ordered CoPTe0.75Se0.25 (Pc); HSE06 hybrid DFT; shear modulus (Hill average): 105.0 GPa; Young's modulus (Hill average): 245.1 GPa; energy of mixing from CoPSe and CoPTe in the Pbca structure: 18.64 meV/atom; Poisson's ratio (Hill average): 0.167; longitudinal speed of sound in a polycrystal: 6.117 km/s; transverse speed of sound in a polycrystal: 3.867 km/s